DFT results

| formula | symmetry | functional | bulk modulus B$_{0}$ [GPa] |
|---|---|---|---|
| Sb$_{2}$AsSe$_{2}$ | #12 | r2SCAN+rVV10 | 32 |
| Ga$_{16}$Sn$_{7}$OsO$_{32}$ | #8 | r²SCAN | 64 |
| Rb3GdBr6 | C2 | r2SCAN+rVV10 | 8 |
| MnFeGaO$_{4}$ | #74 | r²SCAN | 179 |